Calculated properties

| crystal | space group | case | functional | remark | result | measured |
|---|---|---|---|---|---|---|
| MnTe | Cmcm | -1% uniaxial strain along [010] | PBEsol | doubtful: the cell may not be fully relaxed | DOS within ~0.4 eV of E$_{F}$ 0.713 states/eV per atom; maximum atom-resolved spin moment 3.412 Bohr magnetons; stress along the uniaxial loading direction (positive for tension) -0.711 GPa | unstrained MnTe (NiAs type, P63/mmc): ordered moment 5 μB (for Mn) |
| ordered Hf$_{0.25}$Zr$_{0.25}$Ti$_{0.5}$W$_{2}$ | P3m1 | -2.4% biaxial strain in the (0001) plane | PBE | - | DOS within ~0.4 eV of E$_{F}$ 0.609 states/eV per atom; energy difference ΔE with respect to the unstrained lattice 24.82 meV atom⁻¹; ⟨σ$_{∥}$⟩ (tension positive) -9.454 GPa | - |
| Si$_{7}$Sn$_{5}$ | Cm | +1% biaxial strain in the (001) plane | PBEsol | - | DOS within ~0.4 eV of E$_{F}$ 0.097 states/eV per atom; energy difference ΔE with respect to the unstrained lattice 2.128 meV atom⁻¹; ⟨σ$_{∥}$⟩ (tension positive) 1.327 GPa | - |
| CIrS$_{4}$ | P2$_{1}$/c | - | PBEsol | - | DOS within ~0.4 eV of E$_{F}$ 0.136 states/eV per atom | - |